[harmonic transition-state theory on rev-vdW-DF2] reaction Ti(N(CH3)2)2(CH3)Cl* + H* → Ti(N(CH3)2)2Cl* + CH4* on Al-terminated Al3Ti(110) (remark: this method missed its lab check on barriers): log10 of the forward rate constant in s⁻¹ (200 °C, per site at unit coverages) = 5.3, log10 of the forward rate constant in s⁻¹ (300 °C, per site at unit coverages) = 6.8, log10 of the forward rate constant in s⁻¹ (400 °C, per site at unit coverages) = 7.8, log10 of the backward rate constant in s⁻¹ (300 °C, per site at unit coverages) = -2.3
[PBEsol] Ni2Si [Pnma, #62], vacancies created by randomly removing Ni atoms, defect-to-lattice-site ratio 6.2:100, corresponding to 9% of the nickel positions: density of states at the Fermi level = 0.44 states/(eV atom)
[HSE06-D3(BJ)//r2SCAN+rVV10] amorphous HfO2 (6.7 F nm⁻²), reaction Hf(NMe2)* + F* + HNMe2(g) → Hf(NMe2)2* + HF(g) at a top Hf atom (originally bonded to 5 F and 1 O), 1.19 nm² surface cell (remark: not checked against measurements; one patch of a glass that a learned potential made; the surface is metastable, as it has a lower form): reaction energy of the ligand's uptake = 0.57 eV
[ωB97M-V/C-PCM//B3LYP-D4 with no outer waters] aqueous equilibrium [MoO3(OH)]⁻ + C3H6O3 ⇌ [MoO2(C3H4O3)(OH)(H2O)]⁻, ligand, in any protonation state: L-lactate (remark: not checked against measurements, and ωB97M-V/SMD's mean absolute error on binding constants is 8.1 log units): log10 of the equilibrium constant at 25 °C = 3.4
[harmonic transition-state theory on r2SCAN+rVV10//rev-vdW-DF2] the reaction NH3* + F* → NH2* + HF* on Ni/Si-terminated NiSi(111) (remark: the same calculation in rev-vdW-DF2 missed its lab check on barriers): log10 of the forward rate constant in s⁻¹ (200 °C, per site at unit coverages) = -5.0, log10 of the forward rate constant in s⁻¹ (300 °C, per site at unit coverages) = -2.0, log10 of the forward rate constant in s⁻¹ (400 °C, per site at unit coverages) = 0.1
[r2SCAN with semicore states] amorphous-phase InGaZnO4, O atom (bonded to 1 Ga and 2 Zn at 1.86 to 1.98 Å), defect-free quenched configuration #6 (remark: such values missed their lab check; a learned potential made the glass): quadrupole coupling C_Q of ¹⁷O = -3.26 MHz
[r2SCAN+rVV10//rev-vdW-DF2] the reaction CH3OH* → CH2OH* + H* on Si-terminated Mo5Si3(110) (remark: the same calculation in rev-vdW-DF2 missed its lab check): activation barrier from the adsorbed reactant = 1.03 eV, energy of the transition state relative to the gas-phase reactant = 0.26 eV
[LAK] interstitial N in an amorphous SiO2 stack with Mo(110) electrodes on both sides and 1.8 extra O per nm², electrode outer plane, interface 1, 8.9×10¹³/cm² (remark: one site in one model; includes a wider rearrangement of the stack; not checked against measurements): formation energy at the electrode's Fermi level (against N2 molecules) = -1.47 eV
[HSE06 on r2SCAN geometries] In-Ga-Zn oxide (amorphous, 2:1:1 metal atomic ratio), O atom (bonded to 1 In, 1 Ga and 2 Zn; 3.61 Å from the defect) at interstitial H (charge +1; as a hydroxyl; nearest metals Zn at 2.3 Å, Zn at 2.3 Å, In at 2.6 Å, Ga at 2.8 Å and In at 3.0 Å) (remark: such values missed their lab check; a learned potential made the glass): quadrupole coupling C_Q of ¹⁷O = -1.57 MHz
[r2SCAN] boron at a coherent Σ3 (111)[1-10] twin boundary in face-centered cubic rhodium, solute in interstitial positions, 3.2 per nm² of boundary area (remark: the solute's site lies off the boundary plane): shortest B-Rh distance = 2.02 Å, Bader charge of the B solute = 0.31 e, expansion normal to the boundary, relative to the clean one = 0.17 Å
[r2SCAN+rVV10] Y-Ta co-doped m-ZrO2 (P21/c), 6.25 cat% Y and 6.25 cat% Ta, epitaxially strained to the (001) plane of the polar phase at -2% biaxial strain, in its own lowest-energy orientation, single Zr28Y2Ta2O64 SQS: effective coordination number of Y = 6.7, mean bond length of Y = 2.230 Å, effective coordination number of Zr = 6.6, mean bond length of Zr = 2.123 Å, effective coordination number of Ta = 6.5, mean bond length of Ta = 2.030 Å
[HSE06 ΔSCF on r2SCAN geometries] amorphous In-Ga-Zn oxide (In:Ga:Zn = 1:3:6), Ga atom (neighbours O at 1.80, 1.83 and 1.85 Å; H at 1.66 Å; nearest metal Zn at 3.09 Å; 1.66 Å from the defect) at an O vacancy holding two H (charge 0; as two H on metals; the missing O was bonded to 1 In, 1 Ga and 2 Zn; nearest metals Ga at 1.8 Å, Zn at 1.8 Å, Zn at 2.5 Å, In at 2.9 Å and Zn at 3.5 Å) (remark: not checked against measurements; a learned potential made the glass; includes a lasting rearrangement of the glass): core-level Ga 2p binding-energy shift (relative to its element's mean in the defect-free film) = 0.03 eV
[transition-state theory with Eckart tunneling on ωB97M-V//ωB97X-D3(BJ)] the gas-phase ligand exchange MoOCl4 + Al(CH3)3 → MoO(CH3)Cl3 + Al(CH3)2Cl (remark: not checked against measurements; overstated, as the saddle lies below the reactants): log10 of the rate constant in cm³ molecule⁻¹ s⁻¹ (100 °C, high-pressure limit) = -10.8, log10 of the rate constant in cm³ molecule⁻¹ s⁻¹ (200 °C, high-pressure limit) = -11.7, log10 of the rate constant in cm³ molecule⁻¹ s⁻¹ (300 °C, high-pressure limit) = -12.3, log10 of the rate constant in cm³ molecule⁻¹ s⁻¹ (400 °C, high-pressure limit) = -12.7
[r2SCAN on r2SCAN+rVV10 geometries] bare Si(100) slab with p(2×2) dimer buckling, Si atom (in F3Si; bonded to 3 F, and to Si of the surface) of reacted SiF4 (split into F3Si (on Si) and F (on Si)), adsorbate coverage of 0.85 per nm² (remark: other products may be lower): Bader charge of Si (ground state) = 2.11 e, Bader charge of Si (with the core hole, counting its charge) = 2.17 e, adsorbate's gain of Bader electrons with the core hole (which overstates the charge transfer) = 0.57
[PBE0-D3(BJ)/SMD//B3LYP-D4] aqueous Si-O scission with the HF/H3O⁺ pair as the etchant (SiF3-OSi(OSiH3)3 cluster for SiO2), 3 additional explicit water molecules, 1 M preassociated etchant, associative pathway (remark: this method missed its lab check): Gibbs energy of the reactant complex relative to the separated reactants (25 °C) = 33.8 kJ/mol, Gibbs energy of the first transition state relative to the separated reactants (Si-F forms and H transfer, 25 °C) = 47.7 kJ/mol, Gibbs energy of the first intermediate relative to the separated reactants (adduct, 25 °C) = 32.3 kJ/mol, Gibbs energy of the second transition state relative to the separated reactants (Si-O forms, 25 °C) = 50.4 kJ/mol, Gibbs energy of the second intermediate relative to the separated reactants (adduct, 25 °C) = 44.1 kJ/mol, Gibbs energy of the third intermediate relative to the separated reactants (adduct, 25 °C) = 34.9 kJ/mol
[CCSD(T)//ωB97X-D3(BJ)] the gas-phase dissociative electron attachment e⁻ + Ni(N2) → Ni⁻ + N2 (remark: not checked against measurements; some of this molecule's thresholds have a large triples correction): thermochemical threshold energy at 0 K = -0.24 eV
[r2SCAN on r2SCAN+rVV10 geometries] clean W(110), surface W atom (bonded to 10 W, and to N of the adsorbate; 0.1 Å above the adsorbate-free surface's top heavy atom) beside intact adsorbed SiMe3(NMe2), adsorbate coverage of 0.88 per nm²: Bader charge of W (ground state) = 0.19 e, Bader charge of W (with the core hole, counting its charge) = -0.39 e
[r2SCAN] amorphous In-Ga oxide (In:Ga = 1:2), O atom (bonded to 3 Ga; 1.76 Å from the defect) at interstitial H (charge -1; as a hydroxyl; nearest metals Ga at 2.5 Å, In at 2.6 Å, Ga at 2.7 Å, In at 2.7 Å and In at 3.5 Å) (remark: such values missed their lab check; a learned potential made the glass; metals trap two of the electrons, and in HSE06 such forms are almost never as stable as charge +1; includes a lasting rearrangement of the glass): quadrupole coupling C_Q of ¹⁷O = -3.92 MHz, field-gradient asymmetry η = 0.69
[HSE06 on r2SCAN geometries] N-doped 3C-SiC (F-43m) with 3.12% of the C sites substituted (1.5×10²¹ cm⁻³), neutral dopants in a periodic supercell, undoped r2SCAN lattice parameters, without SOC (remark: this method missed its lab check): calculated change in the band gap on doping (between the host-like band edges) = -0.023 eV
[detailed balance with unit sticking on rev-vdW-DF2] SiHI3 on Ru/Si-terminated RuSi(110) (CsCl prototype) (remark: this method missed its lab check on binding energies): log10 of the desorption rate constant in s⁻¹ (200 °C) = 6.0, log10 of the desorption rate constant in s⁻¹ (300 °C) = 7.9, log10 of the desorption rate constant in s⁻¹ (400 °C) = 9.2
[r2SCAN+rVV10] the 180° domain wall on (100) in polar orthorhombic (Pca21) ZrO2, with the tetragonal pattern kept and the polar layers in register, at -2% biaxial strain across the polar axis (remark: not checked against measurements): calculated band gap (of a single domain, on the supercell's k-mesh) = 4.37 eV, calculated band gap (with the walls, on the supercell's k-mesh) = 4.30 eV, valence band edge relative to a single domain's = 0.05 eV, conduction band edge relative to a single domain's = -0.02 eV
[LDA on rescaled PBEsol geometries] Ru [P6_3/mmc, #194], [1-210] step (for a miscut toward (10-10)) on the (10-11) surface, one-layer step derived from non-reconstructed vicinal (40-43), 18.2 Å terraces capped by a narrowly spaced plane pair, second most energetically favorable edge termination at the PBEsol level, its lowest-coordination site being Ru with 6 nearest neighbors (remark: such dipoles came out smaller than the few measured ones): step dipole moment per period (positive if it lowers the work function) = 0.295 D
[r2SCAN] WSi2 [I4/mmm, #139], C11b phase, under uniaxial compressive stress along [100]: distance between the Si-Si neighbours that the load stretches most (at 10% compressive strain) = 2.638 Å
[LAK on r2SCAN geometries] In-Ga-Zn oxide (amorphous, 1:1:4 metal atomic ratio), Ga atom (bonded to 4 O; 3.10 Å from the defect) at an O vacancy holding two H (charge 0; as two H on metals; the missing O was bonded to 2 Ga and 1 Zn; nearest metals Zn at 1.9 Å, Ga at 1.9 Å, Ga at 2.1 Å, Ga at 3.0 Å and Ga at 3.1 Å) (remark: such values missed their lab check; a learned potential made the glass; includes a lasting rearrangement of the glass; the sign means little, as η is near 1): quadrupole coupling C_Q of ⁷¹Ga = -6.1 MHz
[HSE06 ΔSCF on r2SCAN+rVV10 geometries] bare Ge(111), with adatoms and rest atoms (2×2) (remark: the real surface's full reconstruction is left out; a 3p hole stands in for the 3d one): core-level Ge 3d5/2 binding energy (interior line, about 4 Å deep, from the vacuum level, calibrated to one measured line) = 33.83 eV
[LAK on r2SCAN geometries] amorphous In-Ga-Zn oxide (In:Ga:Zn = 3:1:2), O atom (neighbours In at 2.10 Å (which has 6 O), In at 2.14 Å (6 O), In at 2.18 Å (6 O); 3.24 Å from the defect) at interstitial H (charge -1; as H on metal; nearest metals In at 1.8 Å, Zn at 1.8 Å, In at 2.8 Å, Zn at 2.8 Å and Zn at 3.0 Å) (remark: such values missed their lab check; a learned potential made the glass; usually not the lowest form at this charge; includes a lasting rearrangement of the glass): quadrupole coupling C_Q of ¹⁷O = 2.80 MHz, field-gradient asymmetry η = 0.87
[ωB97M-V//r2SCAN+rVV10] NH2/NH-terminated amorphous Si3N4 (4.3 NH2/nm², 4.3 NH/nm²), reaction N-H* + Ru(EtCp)2 → N-Ru(EtCp)* + EtCpH (Ru(EtCp)2 = bis(ethylcyclopentadienyl)ruthenium) at a full inhibitor layer of butanoic acid (bound by nPrCOOH + NH2* → C4H7O2* + NH3; 4.3 per nm²), less one molecule per cell,, 1.16 nm² supercell (remark: not checked against measurements; its edge-sharing tetrahedra may be unusually reactive; one patch of a glass that a learned potential made; the separated products may be too high; the slab has a lower form): reaction energy (from the separated reactants to the separated products) = 2.42 eV
[ωB97M-V//ωB97X-D3(BJ)] gaseous MnH(CO)2, name: dicarbonylhydridomanganese (remark: a ground state's spin is unsure): electronic energy of the triplet relative to the quintet = 0.52 eV
[r2SCAN] an O vacancy in a stack of amorphous HfO2 between Ti3AlC(001) electrodes, 3.6 Å from the electrode's outer plane at interface 2, in the amorphous HfO2, at a site bonded to 3 Hf, 7.2×10¹³ per cm² (remark: one site in one model; the oxide holds a little charge at the Fermi level; only its sign was checked against measurements): shift of the electron barrier (positive if the effective work function rises) = -0.05 eV
[r2SCAN] Σ15 (5-12)[11-2] symmetric tilt grain boundary in bcc Nb (remark: not checked against measurements): work of separation to the crystal's plain, relaxed faces = 3.76 J/m², work of cleaving the perfect crystal on the boundary's planes = 5.01 J/m²
[r2SCAN+rVV10 with PBEsol's Born charges and ε∞] Zn-doped rutile TiO2 with 1 Zn replacing Ti and 1 O vacancy per 12 formula units, lowest arrangement found, stress-free, space group Pm, the ideal rutile cell's axes a ≤ b, single domain at 0 K and fixed strain (remark: this method missed its lab check; a very soft mode makes the permittivity uncertain along one axis; the cell is polar, so this may be a frozen ferroelectric's response; undoped rutile TiO2 comes out much too soft): lowest principal static permittivity = 96.3, middle principal static permittivity = 113, highest principal static permittivity = 324
[r2SCAN + Boltzmann transport with a constant mean free path] AlY3C [Pm-3m, #221], r2SCAN-optimized geometry (remark: this method missed its lab check; its Fermi surface is small, so slight doping could change this greatly): apparent carrier density from the size of the mean Hall coefficient at 295 K = 0.0449 ×10²² cm⁻³, Hall mobility at 295 K per nm of mean free path = 6.35 cm²/(V s)